Simulation summary

r²SCAN+rVV10 predicts that amorphous SiH (atomic ratio Si:H = 56:44, ρ = 1.948 g/cm³) (remark: a learned potential made the glass; this method failed its lab check; its conductivities tend to be low) has a Allen-Feldman thermal conductivity (100 K) of 0.325 W/(m K), a Allen-Feldman thermal conductivity (150 K) of 0.409 W/(m K), a Allen-Feldman thermal conductivity (200 K) of 0.463 W/(m K), a Allen-Feldman thermal conductivity (250 K) of 0.500 W/(m K), a Allen-Feldman thermal conductivity (400 K) of 0.556 W/(m K) and a Allen-Feldman thermal conductivity (500 K) of 0.573 W/(m K).
r²SCAN+rVV10 gives amorphous Se0.45Te0.4Ge0.1As0.05 (remark: a learned potential made the glass) a harmonic heat capacity (500 K) of 0.252 J/(g K) and a harmonic heat capacity (600 K) of 0.253 J/(g K).